Computed values

1. adsorbate-free Ru(0001), band of the rock of CH3 bonded to N (mixed with the skeletal bend at N bonded to two C and two Ru; Hf-N stretch of N bonded to two C and Hf; the 4th highest in wavenumber of 4 such; 2 modes per cell) at the reacting site after the step Hf(NMe2)4 → Hf(NMe2)3* + NMe2*, lateral cell size 1.0 nm²: DFT (PBEsol) (remark: such values missed their lab check in r2SCAN+rVV10; the product may have lower forms) harmonic freq. (intensity-weighted avg.) 502 1/cm
2. monoclinic HfO<sub>2</sub>(-111) hydroxylated to 2.3 bridged and 2.3 terminal OH groups/nm², Cl atom (bonded to Al, and to Hf of the surface; one of 2 alike) of intact adsorbed AlCl3, coverage 0.76 × 10¹⁴ cm⁻²: PBEsol ΔSCF on r²SCAN+rVV10 geometries (remark: not checked against measurements) ΔE<sub>B</sub>(Cl 2p3/2) relative to Al-bonded Cl in AlCl<sub>3</sub> gas -2.62 eV
3. a-Si<sub>3</sub>N<sub>4</sub> slab terminated by NH<sub>2</sub> (4.3 nm⁻²) and NH (4.3 nm⁻²), reaction Mo(CO)6 → Mo(CO)5* + CO at a full inhibitor layer of HCOOH (bound by HCOOH + NH2* → CHO2* + NH3; 4.3 per nm²), less one molecule per cell,, 1.16 nm² surface unit cell, gas-phase pressure of 10 Pa: transition-state theory on r²SCAN+rVV10 (remark: not checked against measurements; its edge-sharing tetrahedra may be unusually reactive; one patch of a glass that a learned potential made; the slab has a lower form; with estimated vibrations) log10 of the prefactor of the reaction from the adsorbed state in s⁻¹ at 250 °C 12.8, log10 of the first-order rate constant for reaction of the adsorbed species, in s⁻¹, at 250 °C -0.4
4. a-SiO<sub>2</sub> carrying 1.4 free OH nm⁻², ligand transfer O* + CCl4 → O-CCl3* + Cl*, which hands Cl to a top Si atom (originally bonded to 4 O), lateral cell area of 1.45 nm²: r²SCAN+rVV10 (remark: one patch of a glass that a learned potential made; the site is in a strained three-membered ring; the surface is metastable, as it has a lower form) length of the Cl–Si bond formed in the reaction, in the product geometry 2.07 angstrom, length of the C–O bond formed in the reaction, in the product geometry 1.35 angstrom
5. amorphous MoO<sub>3</sub> surface bearing 4.1 OH groups per square nanometer, a model of the native oxide on Mo metal, MoOF4 adsorbed, lateral cell area: 1.46 nm²: ωB97M-V//r²SCAN+rVV10 (remark: not checked against measurements; one patch of a glass that a learned potential made) adsorption energy for molecular (undissociated) adsorption, negative if favourable -0.92 eV
6. antipolar orthorhombic (Pbca) ZrO2 with Sc on 6.25% of the cation sites, compensating vacancies on 1.56% of the O sites and uncompensated vacancies on 1.56% of the O sites, stress-free, one quasi-random Zr30Sc2O62 cell: DFT-LDA (remark: not checked against measurements) pseudocubic short-axis length 4.984 angstrom, intermediate-length cell edge in the pseudocubic setting 5.032 angstrom, longest pseudocubic lattice constant 5.196 angstrom
7. gas-phase silylation Ir(MeCp)(cod) + SiH4 → Ir(SiH3)(cod) + MeCpH, MeCpH: 1-methylcyclopentadiene, cod: 1,5-cyclooctadiene: ωB97M-V//ωB97X-D3(BJ) (remark: not checked against measurements) enthalpy change at 298 K from the separated reactants to the singlet activated complex of step 1 of 2 104.0 kJ mol⁻¹
8. isolated slab of 3 cation layers cleaved from bulk brookite TiO<sub>2</sub> parallel to (010), hkl relative to a 9.2 Å × 5.4 Å × 5.1 Å cell, unpassivated: one-shot HSE06 on r²SCAN+rVV10 orbitals and geometries (remark: not checked against measurements) surface energy σ (mean of both faces) 0.88 J/m^2
9. gaseous ZnMe(NHMe), name: methyl(methylamido)zinc: binary-encounter-Bethe (BEB) theory on Hartree-Fock orbitals with an ωB97M-V threshold (remark: not checked against measurements) σ<sub>max</sub> (total electron-impact ionization) 11.3 Å², electron energy E<sub>max</sub> at peak ionization cross section 78 eV
10. Se(OH) + O channel of gas-phase SeO(OH) dissociation: PBE0-D3(BJ)//ωB97X-D3(BJ) (remark: not checked against measurements) dissociation energy at 0 K 4.11 eV
11. hafnon (HfSiO<sub>4</sub>), zinc in an interstitial position (Zn<sub>i</sub>): r²SCAN with HSE06 band edges (remark: a lower state may be missing) E<sub>ZPL</sub> (hole capture, initial charge 0) 4.74 eV, relaxation energy for hole capture in charge state 0 2.06 eV, mean phonon energy ħω for hole capture at q = 0 71 meV, classical activation barrier to radiationless hole capture at a centre of charge 0 0.87 eV, luminescence band width at 300 K for capture of a hole by the defect with charge 0 0.96 eV
12. amorphous In-Ga-Zn oxide (In:Ga:Zn = 1:1:2), O atom (bonded to 1 In, 1 Ga and 1 Zn; 3.32 Å from the defect) at interstitial H (charge +1; as a hydroxyl; nearest metals Zn at 2.5 Å, Zn at 2.6 Å, In at 2.8 Å, Zn at 2.8 Å and Zn at 2.9 Å): LAK on r²SCAN geometries (remark: such values missed their lab check; a learned potential made the glass) NQCC C_Q for ¹⁷O 4.01 MHz
13. 3C-SiC (F-43m), Sc on C's site, charge +1, Sc relaxed off the site, like an interstitial beside a vacancy, no free-carrier scattering, 1e20 defects/cm³: HSE06 (partly with r²SCAN force constants) + T-matrix and Boltzmann transport (remark: the same calculation in r2SCAN missed its lab check on dopants that give free carriers; from a small supercell, whose images affect the defect strongly) average phonon-defect relaxation rate 1/τ at 2 THz, mass mismatch only 0.097 ns⁻¹, average phonon-defect relaxation rate 1/τ at 3 THz, mass mismatch only 0.57 ns⁻¹, average phonon-defect relaxation rate 1/τ at 4 THz, mass mismatch only 2.3 ns⁻¹, average phonon-defect relaxation rate 1/τ at 6 THz, mass mismatch only 24 ns⁻¹, average phonon-defect relaxation rate 1/τ at 8 THz, mass mismatch only 87 ns⁻¹, average phonon-defect relaxation rate 1/τ at 12 THz, mass mismatch only 34 ns⁻¹
14. InGaZnO<sub>4</sub> (#10), cobalt replacing gallium (CoGa), Ga and Zn ordered in rows, charge +1, spin 3/2, about Cs symmetry, nucleus: O with 1 Ga at 1.93 Å, 1 Co at 1.96 Å and 2 Zn at 2.03 Å, 1.96 Å from the atom with the most spin: hybrid DFT (HSE06) (remark: the ground state is unsure) ¹⁷O A-tensor eigenvalue of smallest magnitude -4.95 MHz, intermediate-magnitude principal value of the ¹⁷O hyperfine tensor 5.64 MHz, principal component of A(¹⁷O) with the largest absolute value -6.07 MHz, A<sub>iso</sub>^core(¹⁷O) -3.55 MHz
15. amorphous Ga-Zn oxide (Ga:Zn = 1:2), H atom (neighbours Ga at 1.68 Å (which has 3 O), Zn at 1.71 Å (3 O); nearest O at 2.71 and 2.84 Å) at an O vacancy holding one H (charge -1; as H on metal; the missing O was bonded to 2 Ga and 1 Zn; nearest metals Zn at 1.6 Å, Ga at 1.8 Å, Zn at 3.0 Å, Ga at 3.2 Å and Zn at 3.3 Å): HSE06 on r²SCAN geometries (remark: such values missed their lab check, which had only other elements; a learned potential made the glass; metals trap two of the electrons, and in HSE06 such forms are almost never as stable as charge +1) C_Q (e²qQ/h) of ²H 0.083 MHz, asymmetry parameter of the nuclear quadrupole interaction 0.13
16. wurtzite AlN with Lu on 16.7% of the cation sites, (0001) film at +3% biaxial strain, one quasi-random Al40Lu8N48 cell, single domain: r²SCAN+rVV10 electronic (clamped-ion) part of the piezoelectric coefficient e33 -0.29 C m⁻², piezoelectric tensor component e33, internal-displacement contribution 2.85 C m⁻², C33 (clamped-ion) 374 GPa